According to PBE, PtSi₂Ti in Pmn2₁ has an a-axis length of 3.566 Å, a unit-cell parameter b of 5.519 Å, a c-axis length of 6.310 Å, a crystallographic density Dx of 7.999 g/cm^3, an avg. NN distance rNN of 2.528 Å and a shortest interatomic contact of 2.511 Å.
According to PBE, O-site N in LaO₂Rb in R3̄m (1 out of 14) has an a-axis length of 3.768 Å, a c-axis length of 19.82 Å, an avg. dopant–NN distance (3 neighbors) of 2.589 Å and a relative change in volume per atom of 0.724 %.
At the PBEsol level, C-site Ga (site 2 of 4) in C₄Ge₇Sn in Cm (8.33% Ga doping) shows an a-axis length of 13.56 Å, a unit-cell parameter b of 3.497 Å, a c-axis length of 8.661 Å, an avg. dopant–NN distance (4 neighbors) of 2.340 Å and a relative change in volume per atom of 3.167 %.
At the r2SCAN level, Al-site Zn in Al₂Ga₃N₅ in I4̄m2 (25% Zn doping) shows an a-axis length of 3.158 Å, a c-axis length of 22.43 Å, an avg. dopant–NN distance (4 neighbors) of 2.019 Å and a relative change in volume per atom of 1.530 %.
According to PBEsol, Si3Ge2Sn in P3m1 has an a-axis length of 4.037 Å and a c-axis length of 9.873 Å.
At the PBEsol level, RuAl2 in I4/mmm (under -0.5% of biaxial strain in the (001) plane) shows an a-axis length of 3.111 Å and a c-axis length of 8.463 Å.
At the PBE level, Ga-site Zn in Al₃As₄Ga in P4̄m2 (1 out of 4) shows an a-axis length of 4.048 Å, a c-axis length of 11.54 Å, an avg. dopant–NN distance (4 neighbors) of 2.478 Å and a relative change in volume per atom of -0.186 %.
At the r²SCAN+D3(BJ) level, Cu-site Zn in BiCl₂CuS in Cmcm (16.7% Zn doping) shows an a-axis length of 4.175 Å, a unit-cell parameter b of 12.28 Å, a c-axis length of 8.507 Å, an avg. dopant–NN distance (2 neighbors) of 2.354 Å and a relative change in volume per atom of 2.275 %.
At the PBEsol level, HfO₈Ti₂Zr in I4̄m2 shows an a-axis length of 6.764 Å and a c-axis length of 6.341 Å.
At the PBEsol level, Si-site Al (site 2 of 2) in 4H-CSi in P6₃mc (1 out of 16) shows an a-axis length of 3.086 Å, a c-axis length of 10.14 Å, an avg. dopant–NN distance (4 neighbors) of 1.976 Å and a relative change in volume per atom of 1.015 %.
At the r2SCAN level, Co-site Zn (next to 4 Co, 4 Ni and 4 Pt) in Co₃Ni₃Pt₂ in P4mm (8.33% Zn doping) shows an a-axis length of 3.632 Å, a c-axis length of 7.316 Å, an avg. dopant–NN distance (12 neighbors) of 2.607 Å and a relative change in volume per atom of 0.556 %.
At the PBE level, CoPW in Pnma shows an a-axis length of 5.790 Å, a unit-cell parameter b of 3.759 Å, a c-axis length of 6.754 Å, a crystallographic density Dx of 12.37 g/cm^3, an avg. NN distance rNN of 2.256 Å and a shortest interatomic contact of 2.192 Å.
According to PBEsol, Si-site Ti (site 1 of 2) in HfO₈Si₂Zr in I4̄m2 (1 out of 6) has an a-axis length of 6.619 Å, a c-axis length of 6.039 Å, an avg. dopant–NN distance (4 neighbors) of 1.775 Å and a relative change in volume per atom of 2.031 %.
At the r2SCAN level, Mo substituting for Ti (site 3 of 3) in HfTi3Si3Ge in Pm (1 in 12) shows an a-axis length of 5.073 Å, a unit-cell parameter b of 3.690 Å, a c-axis length of 6.646 Å, an avg. dopant–NN distance (7 neighbors) of 2.665 Å and a relative change in volume per atom of -0.400 %.
At the PBE level, C-site N (3-fold site) in C₂SiTa in P6₃mc (25% N doping) shows an a-axis length of 3.216 Å, a c-axis length of 10.86 Å, an avg. dopant–NN distance (3 neighbors) of 1.868 Å and a relative change in volume per atom of -2.457 %.
At the PBEsol level, B-site C in BW₂ in I4/mcm (12.5% C doping) shows an a-axis length of 5.513 Å, a c-axis length of 4.779 Å, an avg. dopant–NN distance (10 neighbors) of 2.385 Å and a relative change in volume per atom of -0.427 %.